Calculated properties

| Crystal | System | Functional | Remark | Result |
|---|---|---|---|---|
| Hf vacancy on Al-terminated D022 Al3Hf(112) | lowest-energy surface reconstruction found within the (1×1) cell | RPBE + transition-state theory with r²SCAN vibrations | the same calculation in r2SCAN missed its lab check on pure metals' adatoms; may not be converged with the cell's size; an unusually large prefactor, for which the harmonic approximation is untested | log10 of the defect's own diffusion coefficient in cm²/s at 300 °C (along [11-1]) -36.2 |
| underdense amorphous InGaZnO4 of density 5.24 g/cm³ | O atom (bonded to 1 In, 1 Ga and 2 Zn at 1.87 to 2.19 Å), defect-free, melt-quenched sample 2 | r²SCAN with semicore states | such values missed their lab check; a learned potential made the glass | quadrupole coupling C_Q of ¹⁷O -2.33 MHz |
| the reaction BHBr2* → BBr2* + H* on Mo(321) | - | RPBE//rev-vdW-DF2 | not checked against measurements | reaction energy (each species adsorbed separately) 0.10 eV |
| Si dangling bond (backed by two Ge and one O) with P in place of the Si near the interface of HfO2/SiO2 on Si0.75Ge0.25(001) strained to Si | 0.4 Å into the Si0.75Ge0.25 from interface 4, lower (001) face of Si0.75Ge0.25 against SiO2 | HISS | one site in one model; shallow levels aren't counted | stable charge across the gap of Si0.75Ge0.25 0.00 e |
| initially clean NiSi(010) (Pnma setting, b the shortest axis) after adsorption of 7.1 Cl/nm² | removal of one surface atom as SiCl4(g), 1.13 nm² surface cell | rev-vdW-DF2//r²SCAN+rVV10 | not checked against measurements; a rebuilt layer, which a real surface needn't reach; an upper bound; the starting surface has a lower form | removal energy (at the easiest site found, with any ligands taken from the surface) 2.59 eV |
| Si-terminated hexagonal MoSi2(10-11) with adsorbed CH3OH | - | optB88-vdW//rev-vdW-DF2 | the same calculation in rev-vdW-DF2 missed its lab check on binding energies | harmonic free energy of adsorption at 10 Pa (200 °C) 0.59 eV; harmonic free energy of adsorption at 10 Pa (300 °C) 0.83 eV; harmonic free energy of adsorption at 10 Pa (400 °C) 1.06 eV |
| Ir(111)-(2×2)-O (θ = 1/4, fcc sites) | O atom (bonded to 2 H, and to Ir of the surface) of intact adsorbed H2O, coverage 0.98 × 10¹⁴ cm⁻² | r²SCAN+rVV10 | - | bond length O-H 0.97 Å; bond length O-Ir (to the surface) 2.23 Å; height above the adsorbate-free surface's top heavy atom 1.0 Å |
| one Co atom on free-standing monolayer 1H-WSe2 with two neighbouring Se vacancies in the upper face | - | RPBE on r²SCAN+rVV10 geometries | the same calculation in r2SCAN+rVV10 missed its lab check | binding energy (at its deepest site, against the free atom, positive if bound) 3.41 eV; energy relative to the free atom (at the transition state for passing through) -0.55 eV; energy relative to an adatom on the pristine sheet (at its deepest site) -2.11 eV; energy relative to an adatom on the pristine sheet (at the transition state for passing through) 0.75 eV |
| SiHF3/CoSi2(111) (Si-terminated) | - | detailed balance with unit sticking on rev-vdW-DF2 | this method missed its lab check on binding energies | log10 of the desorption rate constant in s⁻¹ (200 °C) 13.5; log10 of the desorption rate constant in s⁻¹ (300 °C) 13.7; log10 of the desorption rate constant in s⁻¹ (400 °C) 13.7 |
| gaseous SnCl4 | - | PBE0-D3(BJ) | - | dipole moment 0.00 D; HOMO energy -9.78 eV; theoretical HOMO-LUMO gap 6.59 eV; zero-point energy 12.7 kJ/mol; standard entropy at 298 K 364 J/(mol K); harmonic wavenumber of the strongest infrared band 403 cm-1 |
| gas-phase reaction SiF3I → SiF3 + I | - | a collision-limit estimate on PBE0-D3(BJ) with Lindemann falloff | not checked against measurements | log10 of an upper bound on the rate constant in s⁻¹ (300 °C, in 100 Pa of N2) -14.0 |
| non-crystalline In-Ga oxide of metal composition In:Ga = 1:1 | O atom (bonded to 3 In and 1 Ga; 2.59 Å from the defect) at interstitial H (charge -1; as a hydroxyl; nearest metals Ga at 2.3 Å, In at 2.5 Å, In at 2.7 Å, In at 2.7 Å and In at 2.9 Å) | LAK on r²SCAN geometries | such values missed their lab check; a learned potential made the glass; metals trap two of the electrons, and in HSE06 such forms are almost never as stable as charge +1 | quadrupole coupling C_Q of ¹⁷O 4.41 MHz |